{"formula": "TaNb3S8", "sg": "Imm2", "xc": "GFN1-xTB (tight binding)", "density of electronic states g(E) within roughly 0.4 eV on either side of the Fermi level [states/eV per atom]": 0.897}
{"formula": "Hf2CoSi2", "sg": "#12", "xc": "GGA-PBEsol", "heat of formation [eV/atom]": -0.92}
{"formula": "C28H20N2O4", "sg": "#15", "case": "at 3 GPa", "xc": "HSE06+D3(BJ)", "softest optical mode frequency at q = 0 (negative if unstable) [cm-1]": 46.03}
{"formula": "Ge4SSe6Te", "sg": "P3m1", "xc": "r2SCAN+D3(BJ)", "ρ [g/cm^3]": 5.556, "average nearest-neighbor distance [Å]": 2.559, "lattice parameter along the a axis [Å]": 3.578, "unit cell dimension c [Å]": 24.91, "average Ge-site bond length (6 nearest neighbors) [Å]": 2.578}
{"formula": "BaCaMnO4", "sg": "#107", "case": "+1.5% uniaxial strain along [001]", "xc": "r²SCAN", "V/N [Å^3/atom]": 13.4}
{"formula": "BaLa2O2", "sg": "#139", "xc": "GGA-PBEsol", "density of electronic states g(E) within roughly 0.2 eV on either side of the Fermi level [states/eV per atom]": 1.100}
{"formula": "SrSnZr2O6", "sg": "#146", "xc": "LAK", "average electron effective mass [m0]": 1.90}
{"formula": "Ag3PSe4", "sg": "#31", "xc": "PET-MAD-S 1.6 (machine-learned potential)", "bulk elastic modulus [GPa]": 41}
{"formula": "OsNi6Cu", "sg": "P4/mmm", "xc": "GGA-PBEsol", "heat of formation [eV/atom]": 0.05}
{"formula": "Zr3VTa6Si8", "sg": "#1", "xc": "r²SCAN", "remark": "doubtful", "heat of formation [eV/atom]": -0.74}
{"formula": "YNi2TaO6", "sg": "#146", "xc": "CHGNet 0.3.0 (machine-learned potential)", "V/N [Å^3/atom]": 11.8}
{"formula": "Sc4Ti2N", "sg": "#139", "xc": "r²SCAN", "heat of formation [eV/atom]": -0.29}
{"formula": "CuAg", "sg": "#11", "xc": "HSE", "remark": "without LO-TO splitting", "maximum zone-center phonon frequency (no LO-TO splitting) [cm-1]": 185}
{"formula": "ordered AgSn1.5Ge0.5As3", "sg": "#1", "xc": "r2SCAN+rVV10", "computed VBM–CBM gap [eV]": 0.00}
{"formula": "Ni3In2Bi", "sg": "#191", "case": "+0.75% biaxial strain in the (0001) plane", "xc": "PBEsol+DMFT", "max. long-lived d moment (PM state) [Bohr magnetons]": 0.075, "maximum equal-time d-shell moment [Bohr magnetons]": 0.966, "ratio of the quasiparticle effective mass to the band mass": 1.291}
{"formula": "Gd2Pd6In", "sg": "#164", "xc": "r2SCAN+SOC", "magnetic moment per atom [μB per atom]": 1.59}